Calculated properties

| Formula | Space group | System | Method | Remark | Result |
|---|---|---|---|---|---|
| amorphous In-Ga-Zn oxide (In:Ga:Zn = 5:1:6) | - | In atom (with a share of the trapped electrons; neighbours O at 2.16, 2.19 and 2.21 Å; nearest metal Zn at 2.64 Å; 3.49 Å from the defect) at interstitial H (charge -1; as a hydroxyl; nearest metals Zn at 2.4 Å, Zn at 2.5 Å, Zn at 2.5 Å, Ga at 2.7 Å and In at 2.8 Å) | r²SCAN ΔSCF | not checked against measurements; a learned potential made the glass; it may ionize in a larger cell; metals trap two of the electrons, and in HSE06 such forms are almost never as stable as charge +1; includes a lasting rearrangement of the glass; without the cell's charged background, about 0.2 eV higher per unit of positive charge | core-level In 3d binding-energy shift (relative to its element's mean in the defect-free film) -0.45 eV |
| gaseous PtO(OH) | - | name: hydroxooxoplatinum | ωB97M-V//ωB97X-D3(BJ) | not checked against measurements | vertical electron affinity 2.40 eV; adiabatic electron affinity 2.88 eV |
| prereaction adduct in the vapor-phase silylation AlH(CH3)2 + Si2Cl6 → Al(SiCl3)(CH3)2 + SiHCl3 | - | singlet state | r²SCAN-D4//ωB97X-D3(BJ) | not checked against measurements | enthalpy at 298 K relative to the separated reactants -26.8 kJ/mol |
| gallium(III) arsenide (GaAs) | - | carbon interstitial defect (C_i), charge 0, spin 1, about Cs symmetry, nucleus: Ga with 1 C at 1.97 Å and 3 As at 2.43 to 2.54 Å, 1.97 Å from the atom with the most spin, the higher in isotropic coupling's size of 2 such | HSE06 | the isotropic part lacks core polarization | isotropic ⁶⁹Ga hyperfine coupling a 78.2 MHz; axial ⁶⁹Ga hyperfine coupling b (A∥ = a + 2b) 4.23 MHz |
| CH3CCC(CH3)O on the mixed cobalt/silicon-terminated CoSi2 (110) surface | - | - | optB88-vdW//rev-vdW-DF2 | the same calculation in rev-vdW-DF2 missed its lab check on binding energies | harmonic free energy of adsorption at 10 Pa (200 °C) -1.52 eV; harmonic free energy of adsorption at 10 Pa (300 °C) -1.20 eV; harmonic free energy of adsorption at 10 Pa (400 °C) -0.88 eV |
| IGZO (InGaZnO4) | P2/m | oxygen divacancy (Vac_O–Vac_O), cation-ordered structure, O site coordinated by 2 Ga + 2 Zn (mean distance 1.99 Å) and O site coordinated by 2 Ga + 2 Zn (mean distance 1.99 Å), total magnetic moment 1 μB for q = +1 and 0 μB for q = 0, metastable configuration at q = +1 | DD-r²SCAN | one charge is never the lowest (negative U); such values missed their lab check | vertical photoionization energy (electron release from charge 0) 2.26 eV; vertical emission energy if radiative (hole capture at charge 0) 1.82 eV |
| reaction Ir(cod)(Cp)* + O* → Ir(cyclo[CCHCHCHCH])(cod)* + OH* on Ir(111) | - | cod: 1,5-cyclooctadiene | RPBE//rev-vdW-DF2 | a lower path, on which other bonds change too, may exist; only an estimate, as no saddle converged | activation barrier from the separately adsorbed reactants 0.60 eV |
| electron-impact fragmentation of SiF2BrI gas into the cation SiF2Br⁺ and the atomic anion I⁻ | - | - | r²SCAN-D4//ωB97X-D3(BJ) | not checked against measurements | thermochemical threshold energy at 0 K 8.67 eV |